| crystal | system | functional | remark | result |
|---|---|---|---|---|
| a 3-atom Al cluster on TiN(111), with a full layer of F in the places of the next N | unreacted with the surface | RPBE | the same calculation in r2SCAN+rVV10 missed its lab check; a lower flat form between the capping groups may have been missed; rests on an intact structure that is metastable against reacting with the surface; the flat form may be barely stable, or a saddle; an idealized termination | energy of the non-flat (heaped or upright) geometry referenced to the flat-lying geometry -0.13 eV |
| Ni(111) (clean surface) | ordered monolayer of the carboxylic acid C7HF5O2 (R-COOH → RCOO* + ½ H2, R = pentafluorophenyl) | optB88-vdW on rev-vdW-DF2 geometries | not checked against measurements; a small difference, which magnifies errors | incremental reaction energy per added molecule (2.75 → 3.21 nm⁻², negative if exothermic) -2.7 eV; incremental reaction energy per added molecule (3.21 → 3.85 nm⁻², negative if exothermic) -2.1 eV |
| cyclo[CCCHCH(O)CHCH] surface species on iridium (100) | - | optB88-vdW//rev-vdW-DF2 | the same calculation in rev-vdW-DF2 missed its lab check | formation energy taking H₂O(g), CH₄(g) and H₂(g) as reference states 6.04 eV |
| reaction Ru(acac)2(CO)2* + O* → Ru(acac)2(CO)* + CO2* on Ru(0001) precovered with 7.5 O per nm² | 1.59 nm² cell, acac: acetylacetonate | harmonic transition-state theory on rev-vdW-DF2 | this method missed its lab check on clean surfaces' barriers; only an estimate, as no saddle converged; may be too fast, as any rise to the separated fragments isn't counted | log10 of the forward reaction rate per site in s⁻¹ at unit coverages and 200 °C -6.2; log10 of the forward reaction rate per site in s⁻¹ at unit coverages and 300 °C -2.9; log10 of the forward reaction rate per site in s⁻¹ at unit coverages and 400 °C -0.5 |
| reaction Al(N(CH3)2)3* → Al(N(CH3)2)2* + N(CH3)2* on Al/Ni-terminated NiAl(110) precovered with 1.2 iPr-dad per nm² | 1.64 nm² cell, iPr-dad: 1,4-diisopropyl-1,4-diazabutadiene | harmonic transition-state theory on rev-vdW-DF2 | this method missed its lab check on clean surfaces' barriers; any barrier to entering the layer is left out; may be too fast, as any rise to the separated fragments isn't counted | log10 of the unblocked reaction probability per gas-surface encounter at 300 °C (no blocking by the layer) 0.0 |
| α-quartz SiO2(10-10) with 7.6 vicinal silanols per nm², after replacing 7.6 OH per nm² by F | in-plane supercell area: 1.31 nm2 | RPBE//r2SCAN+rVV10 | - | vacuum potential energy step change from the unmodified surface, relative to the deep-slab potential 0.86 eV |
| anatase TiO2 with 1 Y for Ti and 1 P for Ti in 16 formula units | lowest arrangement found, stress-free, space group Pm, the ideal anatase cell's axes a ≤ b, single domain at 0 K and fixed strain | r2SCAN+rVV10 with PBEsol's Born charges and ε∞ | this method missed its lab check; the cell is polar, so this may be a frozen ferroelectric's response | effective dielectric constant along the a axis over a ±1 MV/cm field range 60.7; dielectric polarisation induced along a by a 1 MV cm⁻¹ field 5.29 μC cm⁻²; energy-storage density W at E = 1 MV/cm (E ∥ a) 2.28 J/cm³ |
| the transition state of the gas-phase ligand exchange RuHCl3 + BH3 → RuH2Cl2 + BH2Cl | triplet path, step 2 of 2 | ωB97X-D3(BJ) | - | distance between the Ru and Cl atoms whose bond is broken in the reaction 2.44 angstrom; Mayer bond order (MBO) of the Ru–Cl bond cleaved during the reaction 0.51; distance between the B and H atoms whose bond is broken in the reaction 1.31 angstrom; Mayer bond order (MBO) of the B–H bond cleaved during the reaction 0.63; distance between the Ru and H atoms that become bonded in the reaction 1.80 angstrom; Mayer bond order of the Ru–H bond formed in the reaction 0.31 |
| 6-atom bismuth nucleus on the clean RuO₂(110) surface | minimum-energy configuration found, non-reacted with the surface | r2SCAN+rVV10 | this method missed its lab check; a larger cell may hold a lower, longer shape; the slab's magnetism may be an artefact | energy gain per atom on clustering of isolated adatoms (positive if clustering is favorable) 0.46 eV; detachment energy of one atom to an isolated adatom 0.56 eV; mean adsorption energy per atom relative to free atoms (positive = exothermic) 2.91 eV; energy required to break up into separate 4- and 2-atom clusters on the surface 0.06 eV; energy required to break up into separate 3- and 3-atom clusters on the surface 0.29 eV |
| reactant complex (RC) for RhF₆ + (CH₃)₃CNH₂ → Rh((CH₃)₃CNH)F₅ + HF (protolysis, gas phase) | on the quartet potential energy surface | ωB97X-D3(BJ) | - | distance between the Rh and F atoms whose bond is broken in the reaction 1.92 angstrom; Mayer bond order (MBO) of the Rh–F bond cleaved during the reaction 0.61; distance between the H and N atoms whose bond is broken in the reaction 1.04 angstrom; Mayer bond order (MBO) of the H–N bond cleaved during the reaction 0.89; distance between the Rh and N atoms that become bonded in the reaction 3.28 angstrom; Mayer bond order of the Rh–N bond formed in the reaction 0.03 |
| amorphous In-Ga-Zn oxide (In:Ga:Zn = 2:3:1) | O atom (bonded to 1 In and 2 Ga; 3.92 Å from the defect) (the lower in shift of 2 such) at interstitial H (charge -1; as a hydroxyl; nearest metals Zn at 2.3 Å, Ga at 2.5 Å, In at 2.7 Å, In at 3.0 Å and Ga at 3.1 Å) | DFT (r2SCAN) | not checked against measurements; a learned potential made the glass; it may ionize in a larger cell; metals trap two of the electrons, and in HSE06 such forms are almost never as stable as charge +1; includes a lasting rearrangement of the glass; without the cell's charged background, about 0.2 eV higher per unit of positive charge; with the core hole its sign may differ | initial-state O 1s core-level binding energy shift relative to the O average in the defect-free film -0.59 eV; O 1s binding energy shift in the initial-state approximation, relative to the same atom without the defect -0.06 eV |
| the gas-phase reaction [AlMe2Et]2 → 2 AlMe2Et | - | a collision-limit estimate on PBE0-D3(BJ) | not checked against measurements | log10 k∞ (s⁻¹), upper bound, 200 °C 10.7; log10 k∞ (s⁻¹), upper bound, 300 °C 12.5 |